First-principles data

| Formula | Method | Cr-I internuclear separation (center-ligand) [Å] | Intrinsic atomic orbital charge on the central Cr [e] | Bader charge of the central Cr atom [e] |
|---|---|---|---|---|
| gaseous CrI | PBE0-D3(BJ) | 2.542 | 0.54 | 0.60 |